Calculated properties

wurtzite AlN with Sb on 16.7% of the cation sites, stress-free, one quasi-random Al40Sb8N48 cell, lowest unconstrained path found for polarization reversal in 48 formula units | r2SCAN+rVV10 (remark: not checked against measurements; the saddle is unconfirmed) | ΔEsw (switching barrier): 42.7 meV per formula unit
polar orthorhombic HfO2 (space group 29) with cation-site Ba at 3.12% and compensating O vacancies on 1.56% of the O sublattice, (111) thin film, in-plane biaxial strain +1%, one Hf31BaO63 quasirandom supercell, homogeneous ferroelectric switching with the path passing through the tetragonal polymorph | r2SCAN+rVV10 (remark: not checked against measurements; the tetragonal structure is distorted) | ΔEsw (switching barrier): 76.1 meV per formula unit | total energy change on polarization reversal with the dopant configuration frozen: 46.5 meV per formula unit | spontaneous polarization Ps (half the switched charge along c): 46.6 μC cm⁻² | OOP spontaneous polarization: 26.8 μC cm⁻²
B-doped wurtzite GaN with B on 16.7% of cation sites, ε = -1% (biaxial), (0001) film, Ga40B8N48 SQS supercell, collective wurtzite-to-wurtzite inversion via the layered-hexagonal geometry | r2SCAN+rVV10 (remark: not checked against measurements) | ΔEsw (switching barrier): 439.2 meV per formula unit | total energy change on polarization reversal with the dopant configuration frozen: 4.9 meV per formula unit
polar orthorhombic (Pca21) HfO2 with Y on 6.25% of the cation sites, Si on 3.12% of the cation sites and compensating vacancies on 1.56% of the O sites, stress-free, one quasi-random Hf29Y2SiO63 cell, uniform polarization reversal through the tetragonal structure | HSE06 on r2SCAN+rVV10 geometries (remark: not checked against measurements) | ΔEsw (switching barrier): 56.2 meV per formula unit
Ca/Zr co-substituted wurtzite GaN with cation-site fractions of 4.17% Ca and 4.17% Zr, zero stress, single Ga44Ca2Zr2N48 SQS, lowest-energy unconstrained switching path found, 48 f.u. reversed | DFT (LDA) (remark: not checked against measurements) | ΔEsw (switching barrier): 107.7 meV per formula unit
wurtzite ZnO with Sr on 4.17% of the cation sites, stress-free, one quasi-random Zn46Sr2O48 cell, uniform polarization reversal through the layered hexagonal structure | DFT-r2SCAN (remark: not checked against measurements) | ΔEsw (switching barrier): 126.5 meV per formula unit | total energy change on polarization reversal with the dopant configuration frozen: 0.0 meV per formula unit | spontaneous polarization Ps (half the switched charge along c): 82.6 μC cm⁻²
In-doped wurtzite AlN with In on 16.7% of cation sites, (0001) thin film, +2% epitaxial strain, one Al40In8N48 SQS supercell, lowest unconstrained path found for ferroelectric switching of 48 f.u. | r2SCAN+rVV10 (remark: not checked against measurements) | ΔEsw (switching barrier): 84.6 meV per formula unit
polar orthorhombic (Pca21) ZrO2 with Al on 12.5% of the cation sites, Ti on 6.25% of the cation sites and compensating vacancies on 3.12% of the O sites, stress-free, one quasi-random Zr26Al4Ti2O62 cell, uniform polarization reversal with the polar and spacer layers swapping roles | DFT-PBEsol (remark: not checked against measurements) | ΔEsw (switching barrier): 18.9 meV per formula unit | total energy change on polarization reversal with the dopant configuration frozen: 1.1 meV per formula unit | spontaneous polarization Ps (half the switched charge along c): 40.3 μC cm⁻²
wurtzite Al0.67Sc0.33N with B on 12.5% of the cation sites, stress-free, one quasi-random Al26Sc16B6N48 cell, lowest unconstrained path found for polarization reversal in 48 formula units | HSE06 on r2SCAN+rVV10 geometries (remark: not checked against measurements) | ΔEsw (switching barrier): 61.6 meV per formula unit
Be/Si co-substituted wurtzite AlN with cation-site fractions of 12.5% Be and 12.5% Si, σ = 0, Al36Be6Si6N48 SQS (one configuration), homogeneous P reversal, wurtzite → h-BN-like → inverted wurtzite | DFT-r2SCAN (remark: not checked against measurements) | ΔEsw (switching barrier): 278.7 meV per formula unit | total energy change on polarization reversal with the dopant configuration frozen: -0.4 meV per formula unit | spontaneous polarization Ps (half the switched charge along c): 139.7 μC cm⁻²
Ca-doped wurtzite ZnO with Ca on 8.33% of cation sites, σ = 0, Zn44Ca4O48 SQS (one configuration), homogeneous P reversal, wurtzite → h-BN-like → inverted wurtzite | DFT-r2SCAN (remark: not checked against measurements) | ΔEsw (switching barrier): 103.1 meV per formula unit | total energy change on polarization reversal with the dopant configuration frozen: 0.0 meV per formula unit | spontaneous polarization Ps (half the switched charge along c): 80.3 μC cm⁻²
B-doped wurtzite GaN with B on 8.33% of cation sites, (0001) thin film, +3% epitaxial strain, one Ga44B4N48 SQS supercell, lowest unconstrained path found for ferroelectric switching of 48 f.u. | HSE06 on r2SCAN+rVV10 geometries (remark: not checked against measurements) | ΔEsw (switching barrier): 92.6 meV per formula unit